Computed values

Ti2VPd12 (I4/m) by SevenNet-0 (machine-learned potential) -> B0 175 GPa
Cs5CuO2Te (P4/mmm) by SevenNet-0 (machine-learned potential) -> B0 17 GPa
Ni2AuAl (P4/mmm) by MACE-MPA-0 (machine-learned potential) -> B0 153 GPa
Mg3Zn4STe6 (R3m) by MACE-MPA-0 (machine-learned potential) -> B0 44 GPa
IrCu3Al6 (P3m1) by PET-OMat-S (machine-learned potential) -> B0 114 GPa
Nb2Rh3 (Immm) by PET-MAD-S 1.6 (machine-learned potential) -> B0 206 GPa
Ag3NbSeTe3 (R3m) by MACE-MPA-0+D3(BJ) (machine-learned potential) -> B0 26 GPa
AgNa4Cl5 (Immm), at the lattice parameters of KNa4Cl5 by r2SCAN meta-GGA -> B0 19 GPa
FrAg2CuS2 (C2/m) by HSE06 hybrid DFT -> B0 13 GPa
NaInSe2 (I-42d) by DFT (PBEsol) -> B0 24 GPa
Pd2Cd (P63/mmc) by DFT (PBEsol) -> B0 151 GPa
La2Mn2CGe2 (C2/m) by PET-OMat-S (machine-learned potential) -> B0 77 GPa
CaHfS3 (calcium hafnium sulfide) (R-3) by MACE-MPA-0 (machine-learned potential) -> B0 60 GPa
Be2Zn3SSe4 (I-4m2) by PET-MAD-S 1.6 (machine-learned potential) -> B0 69 GPa
TlOCl (thallium oxychloride) (Pmmn) by DFT-LDA -> B0 38 GPa
Co2P (dicobalt phosphide) (I4/mmm) by r2SCAN meta-GGA -> B0 243 GPa
C20H12As4S4 (C2/c) by rVV10 -> B0 11 GPa
YZnIn (P-62m) by PET-MAD-S 1.6 (machine-learned potential) -> B0 67 GPa
HfNb2WC4 (R3m) by DFT (PBEsol) -> B0 319 GPa
Mn2Pd3Ni3 (Pmmm) by DFT (PBEsol) -> B0 186 GPa
WMoPt2 (P4/mmm) by DFT (PBEsol) -> B0 314 GPa
AgSn2Se3 (Immm) by SevenNet-0 (machine-learned potential) -> B0 53 GPa
Fe3MnPtNi7 (Pmmm) by SevenNet-0 (machine-learned potential) -> B0 155 GPa
HfPd7 (Fm-3m), at p = 3 GPa by DFT (PBEsol) -> B0 218 GPa
Sc4CoPd2Zn (R-3m) by PET-OMat-S (machine-learned potential) -> B0 98 GPa
CsErTe2 (R-3m) by MACE-MPA-0 (machine-learned potential) -> B0 26 GPa
LaY4 (Cmmm) by DFT (PBEsol) -> B0 38 GPa
Rb4ZrTiP4 (I222) by HSE06 hybrid DFT -> B0 23 GPa
chalcopyrite magnesium germanium arsenide, at p = 0.5 GPa by vdW-DF2 -> B0 45 GPa
TiMoFe2As4 (Pm) by PET-OMat-S (machine-learned potential) -> B0 119 GPa
ZnIn2SnN4 (Pm) by r2SCAN meta-GGA -> B0 141 GPa
VReFe4 (F-43m) by DFT (PBEsol) -> B0 283 GPa